Computed values

(001)-oriented LiO surface (Pnma, no. 62), 12.3 Å film / HISS / E_vac − E_CBM 0.92 eV
rock-salt ScS / r2SCAN-L / DOS near EF (about ±0.4 eV) 0.555 states/eV per atom
K6Pt3Ge2C16N18 (C2/m), middle pair / r2SCAN+SOC / calculated width of the largest electronic gap close to EF 2.714 eV / calculated energy gap between occupied and unoccupied states 2.714 eV
ZrTiMoPd (F-43m) / DFT-PBEsol / second-order elastic constant C44 64.69 GPa / Poisson's ratio (Voigt–Reuss–Hill average) 0.324 / aggregate compressional wave velocity VP 5.574 km/s / shear sound speed (polycrystalline) 2.846 km/s / θD from elastic constants 373.2 K
PdPtFe2Si2 (P4mm, no. 99), chromium substituting for iron, 1 in 8 / hybrid DFT (HSE06) (remark: doubtful: the cell isn't fully relaxed) / substitution energy E_sub 0.05 eV
(110)-oriented CdBeO2 surface (I-42d, no. 122), 6.5 Å film / r2SCAN+rVV10 / calculated band gap Eg 2.17 eV
Ga7P3Sb4 (Cm, no. 8), cadmium substituting for gallium (site 1 of 7), 1 in 21 / DFT (LDA) (remark: doubtful: it includes the strain energy of another functional's geometry) / substitution energy E_sub 0.82 eV
(110)-oriented ordered RhIn0.2Al0.8 surface (P4/mmm, no. 123), 8.4 Å film / DFT-PBEsol / surface energy γ 2.03 J/m²
ZnRh4Ge2 (P4/mmm, no. 123), indium substituting for zinc, 1 in 4 / r2SCAN+rVV10 (remark: doubtful: it includes the strain energy of another functional's geometry) / substitution energy E_sub 1.06 eV
ScPS4, neutral sulfur vacancy defect (site 2 of 4) in a sheet, 36-atom cell, from the pure elements / SevenNet-0 (machine-learned potential) / E_f 0.87 eV
FeCa3N3 (P6_3/m, no. 176), neutral iron vacancy defect, 28-atom cell / DFT (r2SCAN) (remark: doubtful) / DOS near EF (about ±0.4 eV) 0.196 states/eV per atom / degree of spin polarisation around EF 58.95 % / total spin magnetic moment of the cell 0.210 Bohr magnetons
(100)-oriented PdCoAs6 surface (C2/m, no. 12), 8.4 Å film / hybrid DFT (HSE06) (remark: doubtful: it includes the strain energy of another functional's geometry) / surface energy γ 0.88 J/m²
(110)-oriented AuCa2Sr surface (P4mm, no. 99), 5.3 Å film / HSE12s+SOC / calculated band gap Eg 0.00 eV
V2TiTa3C6 (P3m1, no. 156) / HISS / DOS near EF (about ±0.4 eV) 0.292 states/eV per atom
Cu6BiAsTe8 (Amm2) / DFT-PBEsol / mean atomic volume 26.9 Å3/atom
Ag2TeCl6 (R-3, no. 148), 2D slab, 1 layer / PBEsol+D3(BJ) / E_vac − E_CBM 4.73 eV
Y3Zn2Al7 (R-3m), neutral Al-on-Zn antisite, 48-atom cell / DFT (LDA) (remark: doubtful) / DOS near EF (about ±0.4 eV) 0.365 states/eV per atom
SrAs (P-6m2, no. 187), neutral strontium vacancy defect (site 2 of 2), 32-atom cell, As-rich / PET-MAD-S 1.6 (machine-learned potential) / E_f 1.73 eV
(0001)-oriented In2Au2Ni3 surface (R-3m, no. 166), 6.7 Å film / PBEsol+DMFT / largest long-lived d-shell local moment in the paramagnetic state 0.218 Bohr magnetons / maximum instantaneous local moment of a d shell 0.981 Bohr magnetons / effective mass enhancement 1.399
ZnCd5S6 (Pm, no. 6), neutral cadmium vacancy defect (site 5 of 5), 24-atom cell / optB86b-vdW (remark: doubtful: the moment doesn't fit the electron count, so bands are partly filled on this k-mesh) / calculated width of the largest electronic gap close to EF 1.122 eV / calculated energy gap between occupied and unoccupied states 0.000 eV
Al12MoW2Ti (Pmm2, no. 25), neutral antisite molybdenum on the tungsten sublattice (site 2 of 2), 32-atom cell / hybrid DFT (HSE06) / DOS near EF (about ±0.4 eV) 0.263 states/eV per atom
Ag3Pt2Cu3 (C2/m) / DFT (r2SCAN) / formation energy 0.02 eV/atom
Fe2Ni7 (P-31m), (0001) surface, 6.0 Å film / DFT (r2SCAN) / DOS near EF (about ±0.2 eV) 0.948 states/eV per atom / degree of spin polarisation around EF -70.88 % / largest atomic spin magnetic moment 3.040 Bohr magnetons
H8CdCuO4Cl4 (P-1), S substituting for Cl (2-fold site), 1 in 12 / DFT-PBEsol / a 3.968 Å / lattice parameter b 7.008 Å / lattice parameter c 8.310 Å / mean shortest interatomic distance from the doping site 2.257 Å / relative variation of the volume per atom -1.219 %